Computed values

Crystal & Case & Theory & Remark & Fermi energy relative to the Si VBM at which charge states +1 and -1 are equally stable [eV] \\
\hline
regular Si-Si bond with added F near the interface of nitrided SiO2 on Si(001) & 1.2 Å on the silicon side of interface no. 1 & TASK & one site in one model; the same calculation in HSE06 missed its lab check & 0.59 \\